- orthorhombic Al2Au3Sr3 in Cmcm: r2SCAN meta-GGA electric field gradient V_zz at Al 1.44 ×10²¹ V/m², η_Q(Al) 0.05, magnitude of C_Q(Al) 5.11 MHz, frequency of the uppermost Al NQR line 1.53 MHz
- tetragonal Ag2EuKTe4 in P4mm: r2SCAN+rVV10 electric field gradient V_zz at K 0.24 ×10²¹ V/m², η_Q(K) 0.00, magnitude of C_Q(K) 0.343 MHz, frequency of the uppermost K NQR line 0.172 MHz, electric field gradient V_zz at Ag 3.51 ×10²¹ V/m², η_Q(Ag) 0.93
- HfZrBi in I4mm: r2SCAN meta-GGA electric field gradient V_zz at Hf -8.94 ×10²¹ V/m², η_Q(Hf) 0.00, magnitude of C_Q(Hf) 729 MHz, frequency of the uppermost Hf NQR line 156 MHz, electric field gradient V_zz at Zr -2.64 ×10²¹ V/m², η_Q(Zr) 0.00
- BaAg2SiTe2Se2 in C2: r2SCAN+rVV10 electric field gradient V_zz at Ba -2.51 ×10²¹ V/m², η_Q(Ba) 0.15, magnitude of C_Q(Ba) 14.3 MHz, frequency of the uppermost Ba NQR line 7.20 MHz, electric field gradient V_zz at Si -1.03 ×10²¹ V/m², η_Q(Si) 0.25
- rhombohedral B6CaHfO18Sr6 in R-3: r2SCAN meta-GGA electric field gradient V_zz at B 2.65 ×10²¹ V/m², η_Q(B) 0.36, magnitude of C_Q(B) 2.60 MHz, frequency of the uppermost B NQR line 1.33 MHz
- orthorhombic La6P4Sb in Cmcm: r2SCAN+rVV10 electric field gradient V_zz at Sb -8.52 ×10²¹ V/m², η_Q(Sb) 0.66, magnitude of C_Q(Sb) 112 MHz, frequency of the uppermost Sb NQR line 31.3 MHz
- rhombohedral Ni3PdTi4 in R-3m: r2SCAN meta-GGA electric field gradient V_zz at Pd -1.97 ×10²¹ V/m², η_Q(Pd) 0.00, magnitude of C_Q(Pd) 31.5 MHz, frequency of the uppermost Pd NQR line 9.45 MHz
- cubic Ge2Ni6Sc3 in Im-3m: r2SCAN meta-GGA electric field gradient V_zz at Sc 0.55 ×10²¹ V/m², η_Q(Sc) 0.00, magnitude of C_Q(Sc) 2.90 MHz, frequency of the uppermost Sc NQR line 0.621 MHz, electric field gradient V_zz at Ni 2.69 ×10²¹ V/m², η_Q(Ni) 0.34
- rhombohedral ordered Cd0.8Zn0.2Se in R3m: r2SCAN+rVV10 electric field gradient V_zz at Zn -1.04 ×10²¹ V/m², η_Q(Zn) 0.00, magnitude of C_Q(Zn) 3.07 MHz, frequency of the uppermost Zn NQR line 0.921 MHz
- orthorhombic Co3ZnZr4 in Pmm2: r2SCAN meta-GGA electric field gradient V_zz at Zn 6.36 ×10²¹ V/m², η_Q(Zn) 0.20, magnitude of C_Q(Zn) 18.8 MHz, frequency of the uppermost Zn NQR line 5.59 MHz
- Bi3(Se2O5)(SeO3)3F in P21: r2SCAN meta-GGA electric field gradient V_zz at F 9.68 ×10²¹ V/m², η_Q(F) 0.26
- Y6InAs2Te3 in C2/m: r2SCAN+rVV10 electric field gradient V_zz at In 10.7 ×10²¹ V/m², η_Q(In) 0.18, magnitude of C_Q(In) 200 MHz, frequency of the uppermost In NQR line 33.3 MHz, electric field gradient V_zz at As 1.21 ×10²¹ V/m², η_Q(As) 0.40
- orthorhombic Cs2P2Ti in Ibam: r2SCAN+rVV10 electric field gradient V_zz at Cs -6.28 ×10²¹ V/m², η_Q(Cs) 0.37, magnitude of C_Q(Cs) 0.521 MHz, frequency of the uppermost Cs NQR line 0.110 MHz, electric field gradient V_zz at Ti -5.23 ×10²¹ V/m², η_Q(Ti) 0.02
- orthorhombic Bi2NbRh2Y in Pmn21: r2SCAN meta-GGA electric field gradient V_zz at Y 1.64 ×10²¹ V/m², η_Q(Y) 0.97, electric field gradient V_zz at Nb 0.93 ×10²¹ V/m², η_Q(Nb) 0.76, magnitude of C_Q(Nb) 7.22 MHz, frequency of the uppermost Nb NQR line 1.15 MHz
- tetragonal Ir4NiRu4 in I4/mmm: r2SCAN meta-GGA electric field gradient V_zz at Ni 0.25 ×10²¹ V/m², η_Q(Ni) 0.00, magnitude of C_Q(Ni) 0.994 MHz, frequency of the uppermost Ni NQR line 0.497 MHz, electric field gradient V_zz at Ru 2.90 ×10²¹ V/m², η_Q(Ru) 0.24
- Y4PdPt2 in R-3m: r2SCAN meta-GGA electric field gradient V_zz at Pd 0.44 ×10²¹ V/m², η_Q(Pd) 0.00, magnitude of C_Q(Pd) 6.99 MHz, frequency of the uppermost Pd NQR line 2.10 MHz
- orthorhombic MgPd3 in Pmmn: r2SCAN meta-GGA electric field gradient V_zz at Mg -0.05 ×10²¹ V/m², η_Q(Mg) 0.85, magnitude of C_Q(Mg) 0.262 MHz, frequency of the uppermost Mg NQR line 0.071 MHz
- orthorhombic Cs2I3Tl in Immm: r2SCAN+rVV10 electric field gradient V_zz at Cs 1.62 ×10²¹ V/m², η_Q(Cs) 0.14, magnitude of C_Q(Cs) 0.134 MHz, frequency of the uppermost Cs NQR line 0.029 MHz, electric field gradient V_zz at Tl 5.46 ×10²¹ V/m², η_Q(Tl) 0.60
- triclinic KP2S6Y in P-1: r2SCAN meta-GGA electric field gradient V_zz at K 0.74 ×10²¹ V/m², η_Q(K) 0.55, magnitude of C_Q(K) 1.08 MHz, frequency of the uppermost K NQR line 0.568 MHz, electric field gradient V_zz at Y 5.52 ×10²¹ V/m², η_Q(Y) 0.39
- LaSnOSe2 in P4/nmm: r2SCAN+rVV10 electric field gradient V_zz at La 8.25 ×10²¹ V/m², η_Q(La) 0.00, magnitude of C_Q(La) 41.1 MHz, frequency of the uppermost La NQR line 8.80 MHz, electric field gradient V_zz at Sn -15.0 ×10²¹ V/m², η_Q(Sn) 0.00
- tetragonal CCaSnY2 in P4/mmm: r2SCAN meta-GGA electric field gradient V_zz at Ca -9.01 ×10²¹ V/m², η_Q(Ca) 0.00, magnitude of C_Q(Ca) 8.88 MHz, frequency of the uppermost Ca NQR line 1.90 MHz, electric field gradient V_zz at Y -25.6 ×10²¹ V/m², η_Q(Y) 0.03
- monoclinic Nb2NiS2Se4 in C2/m: r2SCAN+rVV10 electric field gradient V_zz at Ni -8.78 ×10²¹ V/m², η_Q(Ni) 0.14, magnitude of C_Q(Ni) 34.4 MHz, frequency of the uppermost Ni NQR line 17.3 MHz, electric field gradient V_zz at Nb 4.28 ×10²¹ V/m², η_Q(Nb) 0.57
- orthorhombic AuRb2S4Ta in Fddd: r2SCAN+rVV10 electric field gradient V_zz at Rb 3.37 ×10²¹ V/m², η_Q(Rb) 0.95, magnitude of C_Q(Rb) 10.9 MHz, frequency of the uppermost Rb NQR line 6.20 MHz, electric field gradient V_zz at Ta -5.07 ×10²¹ V/m², η_Q(Ta) 0.78
- Cu2SbBr6 in C2/m: r2SCAN+U+rVV10 electric field gradient V_zz at Cu 6.75 ×10²¹ V/m², η_Q(Cu) 0.12, magnitude of C_Q(Cu) 35.9 MHz, frequency of the uppermost Cu NQR line 18.0 MHz, electric field gradient V_zz at Sb -7.40 ×10²¹ V/m², η_Q(Sb) 0.29
- monoclinic Br7KTi2 in P21/m: r2SCAN+U+rVV10 electric field gradient V_zz at K 0.24 ×10²¹ V/m², η_Q(K) 0.16, magnitude of C_Q(K) 0.352 MHz, frequency of the uppermost K NQR line 0.177 MHz, electric field gradient V_zz at Ti 6.17 ×10²¹ V/m², η_Q(Ti) 0.04
- SrZnAl in C2/m: r2SCAN meta-GGA electric field gradient V_zz at Sr 3.16 ×10²¹ V/m², η_Q(Sr) 0.04, magnitude of C_Q(Sr) 23.3 MHz, frequency of the uppermost Sr NQR line 3.88 MHz, electric field gradient V_zz at Zn -2.62 ×10²¹ V/m², η_Q(Zn) 0.77
- orthorhombic CaCuIr in Imma: r2SCAN meta-GGA electric field gradient V_zz at Ca -1.41 ×10²¹ V/m², η_Q(Ca) 0.91, magnitude of C_Q(Ca) 1.39 MHz, frequency of the uppermost Ca NQR line 0.271 MHz, electric field gradient V_zz at Cu -6.64 ×10²¹ V/m², η_Q(Cu) 0.04
- tetragonal tungsten bronze Ba3O15Ta4Ti in P4/mbm: r2SCAN meta-GGA electric field gradient V_zz at Ti -1.51 ×10²¹ V/m², η_Q(Ti) 0.82, magnitude of C_Q(Ti) 9.02 MHz, frequency of the uppermost Ti NQR line 1.80 MHz, electric field gradient V_zz at Ta 8.48 ×10²¹ V/m², η_Q(Ta) 0.22
- Ba3SrSi2 in Pmc21: r2SCAN meta-GGA electric field gradient V_zz at Sr 2.81 ×10²¹ V/m², η_Q(Sr) 0.25, magnitude of C_Q(Sr) 20.7 MHz, frequency of the uppermost Sr NQR line 3.43 MHz
- orthorhombic AgS2Sc4 in Cmcm: r2SCAN meta-GGA electric field gradient V_zz at Ag -8.34 ×10²¹ V/m², η_Q(Ag) 0.38, electric field gradient V_zz at S 0.33 ×10²¹ V/m², η_Q(S) 0.98, magnitude of C_Q(S) 0.555 MHz, frequency of the uppermost S NQR line 0.318 MHz
- monoclinic Ac2Cs3S6Sc in C2/m: r2SCAN+rVV10 electric field gradient V_zz at Sc 0.32 ×10²¹ V/m², η_Q(Sc) 0.55, magnitude of C_Q(Sc) 1.72 MHz, frequency of the uppermost Sc NQR line 0.358 MHz, electric field gradient V_zz at Ac 20.0 ×10²¹ V/m², η_Q(Ac) 0.05
- perovskite rubidium copper trifluoride in I4/mcm: r2SCAN+U electric field gradient V_zz at Rb 0.023 ×10²¹ V/m², η_Q(Rb) 0.00, magnitude of C_Q(Rb) 0.075 MHz, frequency of the uppermost Rb NQR line 0.037 MHz, electric field gradient V_zz at Cu -20.2 ×10²¹ V/m², η_Q(Cu) 0.43